Simulation summary

With rev-vdW-DF2 on r²SCAN+rVV10 geometries, we obtain for one Xe atom in amorphous phase of SiO<sub>2</sub> (bottleneck of one cell, ring = 7 Si + 7 O, d(bottleneck center–nearest atom) = 2.19 Å in the unperturbed host, guest–host d<sub>min</sub> = 2.71 Å for Xe···O) (remark: not checked against measurements; a learned potential made the glass) a barrier to permeation (highest point of the easiest path through the glass, relative to the free gas) of 2.65 eV and a barrier to diffusion (highest point of the easiest path through the glass, relative to the lowest site) of 2.58 eV.